Relaxed structures from a DFT study of an adatom of F on free-standing monolayer WS2 (2H) under 2% biaxial compression

They can include metastable forms and reference structures, such as a clean host or a free molecule. Learned potentials proposed many of the starting structures, and made any amorphous part.

A slab (FS72W36, charge +1), relaxed in HSE06:
109
Lattice="18.5744 0 0 -9.2872 16.0859 0 0 0 19" pbc="T T F"
S 0.009 1.797 7.218
S 3.101 1.784 7.221
S 6.197 1.786 7.214
S 9.292 1.786 7.214
S 12.388 1.784 7.22
S 15.48 1.797 7.218
S -1.543 4.469 7.219
S 1.556 4.469 7.217
S 4.65 4.465 7.214
S 7.744 4.465 7.213
S 10.839 4.465 7.214
S 13.933 4.469 7.217
S -3.091 7.147 7.213
S 0.006 7.147 7.213
S 3.102 7.146 7.214
S 6.198 7.146 7.214
S 9.291 7.146 7.214
S 12.387 7.146 7.214
S -4.638 9.827 7.213
S -1.543 9.827 7.213
S 1.553 9.827 7.213
S 4.647 9.823 7.217
S 7.745 9.828 7.221
S 10.842 9.823 7.217
S -6.184 12.507 7.219
S -3.09 12.508 7.213
S 0.004 12.508 7.213
S 3.098 12.507 7.219
S 6.187 12.499 7.218
S 9.302 12.499 7.218
S -7.721 15.186 7.218
S -4.634 15.19 7.217
S -1.543 15.19 7.214
S 1.549 15.19 7.217
S 4.636 15.186 7.218
S 7.745 15.189 7.247
W 0.047 0.021 8.805
W 6.199 -0.001 8.796
W 9.29 -0.001 8.796
W 15.443 0.021 8.805
W -1.543 2.684 8.802
W 1.555 2.687 8.802
W 4.651 2.679 8.797
W 7.745 2.679 8.795
W 10.838 2.679 8.797
W 13.934 2.687 8.801
W -3.093 5.363 8.797
W 0.007 5.363 8.797
W 3.104 5.361 8.796
W 6.197 5.359 8.795
W 9.292 5.359 8.795
W 12.385 5.361 8.796
W -4.639 8.04 8.795
W -1.543 8.041 8.794
W 1.553 8.04 8.794
W 4.649 8.037 8.796
W 7.744 8.037 8.797
W 10.84 8.037 8.796
W -6.184 10.717 8.797
W -3.09 10.721 8.794
W 0.005 10.721 8.794
W 3.099 10.717 8.797
W 6.19 10.715 8.802
W 9.3 10.714 8.802
W -7.729 13.399 8.802
W -4.634 13.402 8.797
W -1.543 13.402 8.795
W 1.548 13.402 8.797
W 4.644 13.399 8.802
W 7.745 13.354 8.805
W -6.177 16.08 8.802
W 3.092 16.08 8.801
S 7.745 15.189 10.21
S 0.012 1.812 10.389
S 3.107 1.788 10.381
S 6.199 1.786 10.377
S 9.29 1.786 10.377
S 12.382 1.788 10.38
S 15.477 1.812 10.389
S -1.543 4.476 10.379
S 1.557 4.476 10.38
S 4.651 4.467 10.377
S 7.745 4.465 10.376
S 10.838 4.467 10.377
S 13.932 4.476 10.379
S 3.101 7.147 10.376
S 6.197 7.143 10.377
S 9.292 7.143 10.377
S 12.388 7.146 10.376
S -3.09 7.15 10.376
S 0.005 7.15 10.376
S -4.635 9.826 10.376
S -1.543 9.827 10.374
S 1.55 9.826 10.376
S 4.642 9.818 10.38
S 7.745 9.82 10.381
S 10.847 9.818 10.38
S -6.177 12.503 10.379
S -3.087 12.506 10.376
S 0.002 12.506 10.376
S 3.092 12.503 10.379
S 6.176 12.489 10.389
S 9.313 12.489 10.389
S -7.707 15.181 10.389
S -4.627 15.188 10.38
S -1.543 15.189 10.376
S 1.542 15.188 10.379
S 4.621 15.181 10.389
F 7.75 15.186 11.787

A slab (FS72W36, net moment 1 μB), relaxed in HSE06:
109
Lattice="18.5744 0 0 -9.2872 16.0859 0 0 0 19" pbc="T T F"
S 0 1.798 7.044
S 3.095 1.798 7.043
S 6.191 1.796 7.042
S 9.287 1.796 7.042
S 12.383 1.796 7.042
S 15.479 1.798 7.043
S -1.548 4.48 7.042
S 1.548 4.48 7.042
S 4.643 4.479 7.041
S 7.739 4.478 7.041
S 10.835 4.478 7.041
S 13.931 4.479 7.041
S -3.096 7.161 7.043
S 0 7.162 7.043
S 3.096 7.161 7.043
S 6.191 7.16 7.043
S 9.287 7.16 7.043
S 12.384 7.16 7.043
S -4.645 9.843 7.048
S -1.548 9.843 7.046
S 1.548 9.843 7.046
S 4.645 9.843 7.048
S 7.739 9.84 7.046
S 10.836 9.84 7.046
S -3.097 12.522 7.048
S 0 12.522 7.046
S 3.098 12.522 7.048
S 9.287 12.525 7.05
S -7.741 15.202 7.049
S -4.645 15.2 7.047
S -1.548 15.201 7.045
S 1.549 15.201 7.045
S 4.645 15.2 7.047
S 7.741 15.202 7.049
S -6.194 12.522 7.054
S 6.194 12.522 7.054
W 0 0.014 8.628
W 3.096 0.014 8.625
W 6.191 0.01 8.625
W 9.287 0.01 8.624
W 12.384 0.01 8.625
W 15.479 0.014 8.625
W -1.548 2.693 8.623
W 1.548 2.693 8.623
W 4.644 2.692 8.622
W 7.739 2.691 8.622
W 10.835 2.691 8.622
W 13.931 2.692 8.622
W -3.096 5.373 8.622
W 0 5.374 8.622
W 3.096 5.373 8.622
W 6.191 5.371 8.622
W 9.287 5.371 8.622
W 12.383 5.371 8.622
W 7.738 8.05 8.624
W 10.837 8.05 8.624
W -4.643 8.053 8.625
W -1.548 8.054 8.624
W 1.548 8.054 8.624
W 4.644 8.053 8.625
W -6.192 10.734 8.631
W -3.095 10.735 8.628
W 0 10.735 8.626
W 3.096 10.734 8.628
W 6.193 10.734 8.631
W 9.287 10.727 8.625
W -7.74 13.421 8.638
W -4.644 13.415 8.631
W -1.548 13.416 8.627
W 1.548 13.416 8.627
W 4.644 13.415 8.631
W 7.74 13.421 8.638
S 0 1.803 10.205
S 3.096 1.802 10.204
S 6.192 1.799 10.203
S 9.287 1.798 10.202
S 12.383 1.799 10.203
S 15.478 1.802 10.204
S -1.548 4.48 10.203
S 1.548 4.48 10.203
S 4.644 4.479 10.202
S 7.739 4.478 10.202
S 10.835 4.478 10.202
S 13.931 4.479 10.202
S -3.095 7.159 10.204
S 0 7.16 10.204
S 3.095 7.159 10.204
S 6.19 7.156 10.204
S 9.287 7.156 10.203
S 12.384 7.156 10.204
S -4.642 9.838 10.208
S -1.547 9.84 10.206
S 1.547 9.84 10.206
S 4.642 9.838 10.208
S 7.736 9.832 10.208
S 10.839 9.832 10.208
S -6.186 12.519 10.215
S -3.094 12.521 10.209
S 0 12.522 10.207
S 3.094 12.521 10.209
S 6.187 12.519 10.215
S 9.287 12.539 10.185
S -7.735 15.216 10.211
S -4.644 15.206 10.207
S -1.548 15.204 10.205
S 1.548 15.204 10.205
S 4.644 15.206 10.207
S 7.736 15.216 10.211
F 9.288 13.124 11.959

A slab (FS72W36, net moment 1 μB), relaxed in HSE06:
109
Lattice="18.5744 0 0 -9.2872 16.0859 0 0 0 19" pbc="T T F"
S -0.005 1.787 7.049
S 3.088 1.79 7.042
S 6.186 1.79 7.038
S 9.282 1.79 7.037
S 12.379 1.79 7.038
S 15.475 1.791 7.042
S -1.551 4.469 7.043
S 1.543 4.469 7.044
S 4.638 4.471 7.04
S 7.734 4.472 7.038
S 10.83 4.471 7.037
S 13.927 4.472 7.038
S -3.099 7.151 7.039
S -0.003 7.151 7.041
S 3.092 7.152 7.042
S 6.186 7.153 7.04
S 9.282 7.153 7.038
S 12.379 7.152 7.037
S -4.647 9.832 7.038
S -1.551 9.832 7.039
S 1.545 9.832 7.041
S 4.64 9.834 7.044
S 7.734 9.835 7.043
S 10.832 9.833 7.039
S -6.196 12.514 7.04
S -3.099 12.513 7.038
S -0.003 12.513 7.039
S 3.094 12.514 7.043
S 6.189 12.515 7.049
S 9.283 12.515 7.044
S -7.745 15.194 7.044
S -4.648 15.194 7.038
S -1.552 15.194 7.037
S 1.543 15.194 7.038
S 4.639 15.194 7.042
S 7.738 15.193 7.045
W 0 -0.001 8.633
W 3.094 0.001 8.621
W 6.188 0.002 8.618
W 9.282 0.003 8.617
W 12.375 0.003 8.62
W 15.468 0.006 8.621
W 1.543 2.684 8.626
W 4.639 2.683 8.62
W 7.734 2.684 8.617
W 10.83 2.684 8.617
W 13.924 2.686 8.62
W 17.021 2.683 8.626
W -0.004 5.365 8.623
W 3.092 5.364 8.622
W 6.187 5.365 8.62
W 9.282 5.365 8.617
W 12.378 5.365 8.617
W 15.474 5.365 8.62
W -1.552 8.045 8.62
W 1.544 8.045 8.622
W 4.64 8.045 8.622
W 7.735 8.046 8.62
W 10.831 8.045 8.618
W 13.927 8.045 8.618
W -3.099 10.726 8.619
W -0.004 10.726 8.62
W 3.091 10.726 8.623
W 6.187 10.727 8.626
W 9.286 10.725 8.621
W 12.38 10.725 8.619
W -7.741 13.406 8.624
W -4.646 13.407 8.619
W -1.552 13.407 8.618
W 1.543 13.408 8.62
W 4.639 13.408 8.626
W 7.74 13.405 8.633
S -0.004 1.796 10.21
S 3.094 1.788 10.202
S 6.188 1.789 10.198
S 9.282 1.79 10.197
S 12.376 1.792 10.199
S 15.469 1.797 10.204
S -1.554 4.473 10.203
S 1.544 4.472 10.204
S 4.64 4.47 10.201
S 7.736 4.47 10.198
S 10.83 4.471 10.197
S 13.924 4.474 10.2
S -3.101 7.152 10.2
S -0.005 7.153 10.202
S 3.092 7.152 10.202
S 6.188 7.151 10.201
S 9.284 7.151 10.199
S 12.379 7.152 10.198
S -4.647 9.832 10.199
S -1.552 9.833 10.2
S 1.543 9.833 10.202
S 4.638 9.831 10.204
S 7.737 9.831 10.203
S 10.834 9.83 10.2
S -6.192 12.511 10.201
S -3.099 12.513 10.199
S -0.005 12.514 10.2
S 3.089 12.514 10.203
S 6.182 12.511 10.21
S 9.292 12.504 10.206
S -7.73 15.192 10.206
S -4.644 15.193 10.2
S -1.552 15.195 10.198
S 1.54 15.195 10.2
S 4.63 15.196 10.204
S 7.75 15.186 10.18
F 8.241 14.899 11.963

A slab (FS72W36, charge -1), relaxed in HSE06:
109
Lattice="18.5744 0 0 -9.2872 16.0859 0 0 0 19" pbc="T T F"
S 3.083 1.795 7.044
S 6.181 1.792 7.048
S 9.278 1.791 7.049
S 12.375 1.792 7.048
S 15.474 1.795 7.045
S 4.633 4.475 7.049
S 7.729 4.474 7.049
S 10.827 4.474 7.049
S 13.924 4.475 7.05
S 6.18 7.156 7.049
S 9.278 7.156 7.048
S 12.376 7.156 7.049
S 7.726 9.838 7.044
S 10.83 9.838 7.044
S 9.278 12.526 7.045
S -7.757 15.193 7.045
S -4.653 15.193 7.044
S -1.557 15.195 7.049
S 1.539 15.195 7.05
S 4.635 15.193 7.045
S 7.738 15.193 7.046
S -0.009 1.788 7.052
S -1.555 4.473 7.053
S 1.537 4.473 7.052
S -3.103 7.155 7.053
S -0.009 7.155 7.055
S 3.085 7.155 7.053
S -4.652 9.837 7.052
S -1.556 9.835 7.055
S 1.539 9.835 7.055
S 4.634 9.838 7.052
S -6.204 12.519 7.052
S -3.106 12.515 7.052
S -0.009 12.515 7.053
S 3.088 12.515 7.053
S 6.186 12.519 7.052
W 3.079 0 8.616
W 6.18 0.004 8.626
W 9.278 0.004 8.629
W 12.376 0.004 8.626
W 15.478 0.001 8.617
W 1.538 2.684 8.63
W 4.632 2.685 8.626
W 7.73 2.686 8.627
W 10.827 2.686 8.628
W 13.924 2.685 8.626
W 17.019 2.684 8.63
W -0.009 5.367 8.634
W 3.086 5.367 8.631
W 6.181 5.368 8.629
W 9.278 5.368 8.627
W 12.375 5.368 8.629
W 15.471 5.367 8.632
W -1.557 8.048 8.635
W 1.539 8.048 8.635
W 4.635 8.049 8.631
W 13.922 8.049 8.631
W 7.73 8.051 8.626
W 10.826 8.051 8.626
W -3.105 10.729 8.633
W -0.009 10.729 8.635
W 3.087 10.729 8.633
W 6.184 10.732 8.63
W 9.278 10.738 8.616
W 12.372 10.732 8.629
W -4.655 13.41 8.629
W -1.558 13.409 8.631
W 1.54 13.409 8.632
W 4.638 13.41 8.63
W 7.739 13.415 8.639
W 10.818 13.415 8.638
W 9.278 16.081 8.639
S -0.009 1.786 10.213
S 3.083 1.781 10.204
S 6.18 1.791 10.205
S 9.278 1.793 10.207
S 12.377 1.791 10.206
S 15.473 1.782 10.205
S -1.557 4.469 10.211
S 1.539 4.469 10.211
S 4.634 4.47 10.209
S 7.73 4.474 10.207
S 10.826 4.474 10.207
S 13.922 4.47 10.209
S -3.106 7.154 10.212
S -0.009 7.153 10.215
S 3.088 7.154 10.212
S 6.185 7.157 10.209
S 9.278 7.158 10.205
S 12.371 7.157 10.209
S -4.656 9.838 10.211
S -1.558 9.836 10.214
S 1.54 9.836 10.215
S 4.638 9.838 10.211
S 7.738 9.844 10.204
S 10.819 9.844 10.204
S -6.206 12.52 10.212
S -3.108 12.519 10.211
S -0.009 12.518 10.212
S 3.09 12.519 10.211
S 6.188 12.52 10.213
S 9.278 12.527 10.224
S -7.757 15.192 10.224
S -4.664 15.2 10.204
S -1.56 15.199 10.209
S 1.542 15.199 10.209
S 4.646 15.2 10.205
S 7.739 15.192 10.225
F 9.279 14.303 11.956

A slab (FS72W36, charge +1), relaxed in rev-vdW-DF2:
109
Lattice="18.6587 0 0 -9.3293 16.1589 0 0 0 19" pbc="T T F"
S 0.003 1.807 7.177
S 3.109 1.795 7.178
S 6.22 1.796 7.171
S 9.33 1.796 7.171
S 12.441 1.795 7.179
S 15.547 1.806 7.177
S -1.554 4.49 7.177
S 1.557 4.491 7.175
S 4.666 4.488 7.171
S 7.775 4.488 7.169
S 10.884 4.487 7.171
S 13.992 4.491 7.175
S -3.11 7.181 7.171
S 0.001 7.182 7.171
S 3.111 7.181 7.171
S 6.221 7.181 7.17
S 9.329 7.181 7.17
S 12.439 7.181 7.17
S -4.664 9.874 7.17
S -1.554 9.875 7.169
S 1.555 9.874 7.17
S 4.664 9.871 7.174
S 7.775 9.876 7.177
S 10.886 9.871 7.174
S -6.217 12.567 7.176
S -3.109 12.568 7.17
S 0 12.568 7.171
S 3.108 12.567 7.177
S 6.211 12.56 7.176
S 9.338 12.56 7.176
S -7.763 15.258 7.176
S -4.661 15.262 7.174
S -1.554 15.262 7.171
S 1.552 15.262 7.175
S 4.655 15.258 7.177
S 7.775 15.261 7.196
W 0.039 0.022 8.782
W 6.223 0.002 8.771
W 9.327 0.002 8.771
W 15.511 0.022 8.783
W -1.554 2.698 8.78
W 1.558 2.702 8.778
W 4.668 2.694 8.772
W 7.775 2.694 8.769
W 10.882 2.694 8.773
W 13.992 2.702 8.778
W -3.112 5.39 8.773
W 0.003 5.39 8.773
W 3.113 5.387 8.771
W 6.221 5.386 8.769
W 9.329 5.385 8.769
W 12.436 5.387 8.771
W -4.665 8.079 8.769
W -1.554 8.08 8.769
W 1.556 8.079 8.77
W 4.666 8.076 8.771
W 7.775 8.076 8.771
W 10.884 8.076 8.77
W -6.217 10.769 8.772
W -3.109 10.772 8.768
W 0 10.772 8.769
W 3.108 10.769 8.773
W 6.213 10.766 8.777
W 9.336 10.766 8.777
W 7.775 13.421 8.782
W -7.77 13.463 8.779
W -4.66 13.466 8.772
W -1.554 13.466 8.77
W 1.551 13.466 8.773
W 4.661 13.463 8.779
W -6.21 16.156 8.778
W 3.101 16.156 8.778
S 7.776 15.26 10.201
S 0.008 1.823 10.384
S 3.117 1.799 10.375
S 6.223 1.797 10.37
S 9.327 1.797 10.37
S 12.433 1.799 10.375
S 15.543 1.823 10.384
S -1.554 4.499 10.374
S 1.56 4.499 10.374
S 4.668 4.49 10.37
S 7.775 4.489 10.368
S 10.882 4.49 10.37
S 13.99 4.499 10.374
S -3.109 7.186 10.37
S 0 7.186 10.37
S 3.11 7.182 10.369
S 6.22 7.178 10.369
S 9.33 7.178 10.369
S 12.439 7.182 10.369
S -4.661 9.873 10.369
S -1.555 9.875 10.367
S 1.552 9.873 10.37
S 4.658 9.865 10.373
S 7.775 9.867 10.374
S 10.892 9.865 10.373
S 6.2 12.548 10.383
S 9.351 12.548 10.383
S -6.21 12.562 10.373
S -3.106 12.566 10.369
S -0.003 12.566 10.37
S 3.101 12.562 10.373
S -7.746 15.253 10.383
S -4.652 15.259 10.373
S -1.554 15.261 10.37
S 1.544 15.259 10.374
S 4.638 15.253 10.384
F 7.777 15.259 11.831

A slab (FS72W36, net moment 1 μB), relaxed in rev-vdW-DF2:
109
Lattice="18.6587 0 0 -9.3293 16.1589 0 0 0 19" pbc="T T F"
S 0 1.794 7.015
S 3.108 1.795 7.011
S 6.219 1.796 7.008
S 9.329 1.795 7.007
S 12.44 1.795 7.008
S 15.549 1.796 7.009
S -1.553 4.487 7.012
S 1.555 4.488 7.013
S 4.664 4.489 7.01
S 7.774 4.489 7.008
S 10.884 4.489 7.007
S 13.995 4.49 7.008
S -3.108 7.181 7.009
S 0.002 7.181 7.011
S 3.111 7.181 7.012
S 6.219 7.182 7.01
S 9.329 7.182 7.008
S 12.44 7.182 7.007
S -4.663 9.874 7.008
S -1.553 9.874 7.009
S 1.557 9.874 7.011
S 4.665 9.875 7.012
S 7.774 9.877 7.011
S 10.886 9.874 7.007
S -6.218 12.567 7.008
S -3.108 12.567 7.008
S 0.002 12.567 7.009
S 3.112 12.568 7.012
S 6.221 12.569 7.015
S 9.331 12.569 7.01
S -7.774 15.259 7.01
S -4.663 15.26 7.007
S -1.554 15.26 7.007
S 1.554 15.26 7.008
S 4.664 15.26 7.009
S 7.777 15.26 7.004
W 6.22 -0.001 8.606
W 9.329 0 8.606
W 12.435 0 8.607
W 15.544 0.003 8.605
W -1.555 2.692 8.612
W 1.555 2.693 8.612
W 4.665 2.693 8.608
W 7.774 2.693 8.606
W 10.884 2.693 8.605
W 13.992 2.696 8.607
W -3.11 5.386 8.608
W 0.001 5.386 8.61
W 3.11 5.386 8.61
W 6.22 5.386 8.607
W 9.329 5.386 8.606
W 12.439 5.387 8.606
W -4.664 8.079 8.606
W -1.554 8.079 8.608
W 1.556 8.079 8.61
W 4.666 8.079 8.61
W 7.775 8.08 8.608
W 10.885 8.079 8.605
W -6.217 10.771 8.606
W -3.108 10.772 8.607
W 0.001 10.772 8.608
W 3.11 10.772 8.61
W 6.219 10.773 8.612
W 9.333 10.77 8.607
W -7.772 13.464 8.609
W -4.663 13.464 8.606
W -1.554 13.465 8.606
W 1.555 13.466 8.608
W 4.666 13.467 8.612
W 7.78 13.466 8.615
W -9.326 16.154 8.615
W -6.216 16.157 8.607
S 0 1.799 10.213
S 3.112 1.793 10.207
S 6.22 1.795 10.204
S 9.329 1.796 10.204
S 12.437 1.797 10.205
S 15.545 1.802 10.208
S -1.556 4.489 10.208
S 1.556 4.489 10.209
S 4.666 4.487 10.207
S 7.775 4.488 10.204
S 10.884 4.489 10.204
S 13.992 4.491 10.206
S -3.11 7.182 10.206
S 0 7.182 10.208
S 3.111 7.181 10.208
S 6.221 7.181 10.207
S 9.33 7.181 10.204
S 12.439 7.181 10.204
S -4.663 9.874 10.205
S -1.554 9.875 10.206
S 1.555 9.875 10.208
S 4.664 9.874 10.209
S 7.778 9.874 10.207
S 10.888 9.873 10.205
S -6.216 12.566 10.206
S -3.108 12.567 10.205
S 0 12.568 10.206
S 3.109 12.568 10.208
S 6.216 12.566 10.213
S 9.338 12.559 10.209
S -7.762 15.258 10.209
S -4.661 15.259 10.205
S -1.555 15.261 10.204
S 1.552 15.261 10.206
S 4.657 15.262 10.208
S 7.792 15.251 10.174
F 8.298 14.953 11.996

A slab (FS72W36, charge -1), relaxed in rev-vdW-DF2:
109
Lattice="18.6587 0 0 -9.3293 16.1589 0 0 0 19" pbc="T T F"
S 0 1.791 7.03
S 3.106 1.798 7.022
S 6.218 1.795 7.027
S 9.329 1.794 7.028
S 12.44 1.795 7.027
S 15.553 1.798 7.023
S -1.553 4.488 7.031
S 1.552 4.488 7.031
S 4.662 4.49 7.028
S 7.773 4.489 7.028
S 10.885 4.489 7.028
S 13.996 4.49 7.028
S -3.108 7.183 7.032
S 0 7.183 7.033
S 3.108 7.183 7.032
S 6.217 7.183 7.028
S 9.329 7.183 7.026
S 12.441 7.183 7.028
S -4.664 9.877 7.031
S -1.554 9.875 7.034
S 1.554 9.875 7.034
S 4.664 9.877 7.031
S 7.77 9.877 7.022
S 10.888 9.877 7.022
S -6.223 12.57 7.03
S -3.111 12.566 7.031
S 0 12.566 7.032
S 3.111 12.566 7.031
S 6.223 12.57 7.03
S 9.329 12.577 7.023
S -7.782 15.257 7.023
S -4.664 15.256 7.023
S -1.555 15.259 7.028
S 1.555 15.259 7.029
S 4.665 15.257 7.023
S 7.782 15.257 7.024
W -1.553 2.69 8.626
W 1.553 2.69 8.626
W 4.662 2.692 8.623
W 7.773 2.693 8.624
W 10.885 2.693 8.625
W 13.997 2.692 8.623
W -3.108 5.386 8.628
W 0 5.386 8.63
W 3.108 5.386 8.628
W 6.218 5.387 8.626
W 9.329 5.387 8.624
W 12.441 5.387 8.626
W -4.664 8.081 8.628
W -1.555 8.08 8.632
W 1.554 8.08 8.632
W 4.664 8.081 8.628
W 7.774 8.083 8.622
W 10.885 8.083 8.622
W -6.221 10.775 8.626
W -3.11 10.773 8.63
W 0 10.772 8.632
W 3.11 10.773 8.63
W 6.221 10.775 8.626
W 9.329 10.782 8.611
W -4.668 13.466 8.626
W -1.556 13.465 8.628
W 1.556 13.465 8.629
W 4.668 13.466 8.627
W 7.784 13.471 8.634
W 10.875 13.471 8.634
W 9.33 16.149 8.634
W -6.227 16.155 8.612
W -3.112 16.157 8.623
W 0 16.157 8.626
W 3.112 16.157 8.623
W 6.227 16.155 8.612
S 0 1.788 10.228
S 3.106 1.784 10.219
S 6.216 1.794 10.22
S 9.329 1.795 10.222
S 12.442 1.794 10.22
S 15.553 1.784 10.219
S -1.555 4.484 10.226
S 1.555 4.484 10.226
S 4.664 4.485 10.224
S 7.774 4.489 10.222
S 10.884 4.489 10.222
S 13.995 4.485 10.224
S -3.111 7.181 10.227
S 0 7.181 10.23
S 3.111 7.181 10.227
S 6.222 7.184 10.224
S 9.329 7.186 10.22
S 12.436 7.184 10.224
S -4.669 9.877 10.226
S -1.556 9.875 10.23
S 1.556 9.875 10.23
S 4.668 9.877 10.226
S 7.782 9.884 10.219
S 10.876 9.884 10.219
S -6.226 12.572 10.228
S -3.114 12.57 10.226
S 0 12.57 10.228
S 3.114 12.57 10.226
S 6.226 12.572 10.228
S 9.33 12.581 10.241
S -7.786 15.254 10.241
S -4.677 15.263 10.219
S -1.558 15.262 10.224
S 1.558 15.262 10.224
S 4.677 15.263 10.219
S 7.786 15.255 10.241
F 9.336 14.356 11.978
